r²SCAN with HSE06 band edges run on yavapaiite-type BaGe(PO4)2 (space group C2/m), N on O's site, site 8j at 0.02 0.25 0.32 (remark: further charges may be stable) finished: charge-state transition level (0/-) referenced to the VBM = 2.72 eV, charge-state transition level (0/-) under the CBM = 3.82 eV
DFT-HSE06 run on Li3BS3 (space group Pnma), silicon substitutional on boron (Si_B) finished: charge-state transition level (+/0) referenced to the VBM = 2.02 eV, charge-state transition level (+/0) under the CBM = 2.12 eV, charge-state transition level (0/-) referenced to the VBM = 2.79 eV, charge-state transition level (0/-) under the CBM = 1.34 eV
DD-RSH-CAM run on CaLu2O4 (space group Pnma), vacant oxygen site (Va_O), Wyck. 4c, x/a = 0.49, y/b = 0.25, z/c = 0.29 (remark: further charges may be stable) finished: charge-state transition level (2+/+) referenced to the VBM = 3.92 eV, charge-state transition level (2+/+) under the CBM = 2.93 eV, charge-state transition level (+/0) referenced to the VBM = 4.97 eV, charge-state transition level (+/0) under the CBM = 1.88 eV
r²SCAN with HSE06 band edges run on skutterudite IrP3 (space group Im-3), P vacancy finished: charge-state transition level (0/-) referenced to the VBM = 0.02 eV, charge-state transition level (0/-) under the CBM = 0.70 eV, charge-state transition level (-/2-) referenced to the VBM = 0.52 eV, charge-state transition level (-/2-) under the CBM = 0.20 eV
DFT-HSE06 run on Ca2Pb (space group Pnma), Sb on Pb's site (remark: further charges may be stable) finished: charge-state transition level (+/0) referenced to the VBM = 0.36 eV, charge-state transition level (+/0) under the CBM = 0.00 eV
r²SCAN with HSE06 band edges run on α-quartz SiO2 (space group P3221), N on O's site finished: charge-state transition level (+/0) referenced to the VBM = 1.38 eV, charge-state transition level (+/0) under the CBM = 6.40 eV, charge-state transition level (0/-) referenced to the VBM = 3.79 eV, charge-state transition level (0/-) under the CBM = 3.99 eV
DFT-r2SCAN run on diamond-cubic Ge (space group Fd-3m), Ga on Ge's site next to interstitial F finished: charge-state transition level (0/2-) referenced to the VBM = 0.40 eV
r²SCAN with HSE06 band edges run on Sn2O(SO4) (space group P-421c), lithium substitutional on tin (Li_Sn), on the 8e position, fractional coordinates 0.02, 0.29, 0.76 finished: charge-state transition level (0/-) referenced to the VBM = 1.32 eV, charge-state transition level (0/-) under the CBM = 3.28 eV